## SnPbGe2 in Pmc21, (001)-plane biaxial strain: +1.6%
DFT (r2SCAN) results
lowest ω_opt(Γ) (< 0 if imaginary): 29.52 cm^-1

## ordered YFe2Si1.5Ge0.5 in Amm2, (001)-plane biaxial strain: +1.2%
hybrid DFT (HSE06) results
mean density of states in a window of roughly ±0.2 eV centred on EF: 0.351 states/eV per atom
E_strain: 4.618 meV atom⁻¹
half-trace of the in-plane stress tensor (compression negative): 4.163 GPa

## HfAuIn in F-43m, (001)-plane biaxial strain: +1%
PET-OMat-S (machine-learned potential) results
E_strain: 2.206 meV atom⁻¹
half-trace of the in-plane stress tensor (compression negative): 1.561 GPa

## C54 TiGe2 in Fddd, +1% biaxial strain in (001), no Poisson relaxation
r2SCAN+SOC results
calculated Eg: 0.0 eV
expt.: unstrained TiGe2 (Fddd): band gap 0 eV (metallic, no gap)

## NaRa2O6Br in Fm-3m, at the lattice parameters of NaRa2O6I
DFT (r2SCAN) results
remark: doubtful
relative permittivity εr (electronic contribution, averaged over directions): 3.631
directionally averaged long-wavelength refractive index: 1.906

## KNaSnPbBr6 in R3
DFT (PBEsol) results
static εr: 23

## B1 TaC, under uniaxial strain of +3% in the [111] direction, other dimensions fixed
PET-MAD-S 1.6 (machine-learned potential) results
lowest ω_opt(Γ) (< 0 if imaginary): 480.3 cm^-1

## ScAlN2 in R-3m, at 7.5 GPa
DFT (PBEsol) results
calculated Eg: 0.6 eV

## La3O4Br in P4/mmm, at the lattice parameters of Ac3O4Br
hybrid DFT (HSE06) results
calculated direct band gap: 4.311 eV

## MgPt2In in Fm-3m
mBEEF results
V/N: 16 Å^3/atom

## CaBeF4 in I41/a
PBE0 results
calculated Eg: 11.1 eV

## Ti3GeO8 in P-4m2
GW (G0W0 from r2SCAN) results
calculated Eg: 6.2 eV

## ZrNbAlC in P63mc
DFT (r2SCAN) results
mean density of states in a window of roughly ±0.2 eV centred on EF: 0.332 states/eV per atom

## W2GaC in P63/mmc
HSE12 results
mean density of states in a window of roughly ±0.2 eV centred on EF: 0.388 states/eV per atom

## MgRuGa in Pmmm
DFT (PBEsol) results
enthalpy of formation: -0.2 eV atom⁻¹

## InGaS2 in Pmn21
DFT (PBEsol) results
remark: doubtful
lattice parameter c: 4.398 Å

## RbAgS in P63/mmc
DFT (PBEsol) results
Voigt–Reuss–Hill shear modulus: 20.28 GPa
aggregate Young's modulus Y (VRH): 51.46 GPa
elastic constant C11: 90.11 GPa
elastic constant C12: 41.97 GPa
elastic constant C13: 15.34 GPa

## double perovskite LiLa2NbO6
DFT (PBEsol) results
average electron effective mass: 2.05 mₑ

## BaV2PdO8 in P-3, +2% biaxial strain in (11-20), no Poisson relaxation
SevenNet-l3i5 (machine-learned potential) results
E_strain: 3.059 meV atom⁻¹
half-trace of the in-plane stress tensor (compression negative): 1.522 GPa

## InAsS in P21/m
DFT (PBEsol) results
enthalpy of formation: -0.3 eV atom⁻¹

## Ni2SiO4 in Fd-3m
optB88-vdW results
calculated Eg: 0.9 eV

## 15R-SiC in R3m, +1.6% biaxial strain in the (11-20) plane
hybrid DFT (HSE06) results
lowest ω_opt(Γ) (< 0 if imaginary): 167.7 cm^-1

## CsAgO2 in C2/c
DFT (r2SCAN) results
lowest ω_opt(Γ) (< 0 if imaginary): 47.83 cm^-1
relative permittivity εr (electronic contribution, averaged over directions): 3.673
directionally averaged long-wavelength refractive index: 1.917

## AgSiP in R3m
DFT (r2SCAN) results
lattice parameter a: 3.477 Å
lattice parameter c: 17.71 Å
ρ_calc: 4.486 g/cm^3
average nearest-neighbor distance: 2.317 Å

## BaCdO2 in R-3m
DFT (PBEsol) results
elastic constant C13: 72.35 GPa
elastic constant C33: 150.6 GPa
elastic constant C44: 33.33 GPa
Hill-averaged Poisson ratio: 0.423
speed of sound (longitudinal, polycrystalline): 4.116 km/s
shear sound speed (polycrystalline): 1.500 km/s

## MgTiAgIn in P4mm
DFT (PBEsol) results
calculated Eg: 0.0 eV

## Fr2MnI2Cl4 in I4/mmm, (001)-plane biaxial strain: -0.5%
HSEsol results
total magnetic moment per atom: 0.3 μB per atom

## TlAu2Sb in Pm
DFT (PBEsol) results
lowest ω_opt(Γ) (< 0 if imaginary): 35.82 cm^-1

## thortveitite-type Sc2Si2O7, P = 12 GPa
hybrid DFT (HSE06) results
calculated direct band gap: 6.941 eV

## GeSe in I4/m
PET-OMat-S (machine-learned potential) results
remark: doubtful: it includes the strain energy of another functional's geometry
enthalpy of formation: -0.2 eV atom⁻¹
expt.: GeSe (Pnma): formation enthalpy -50.3 kJ/mol (298.15 K, fluorine combustion calorimetry)

## PdGaSn in F-43m, at the lattice parameters of PdAlSn
DFT (LDA) results
remark: without LO-TO splitting
maximum zone-center phonon frequency (no LO-TO splitting): 175 cm^-1

## InAl2P2Sb in I-4m2
hybrid DFT (HSE06) results
calculated Eg: 1.6 eV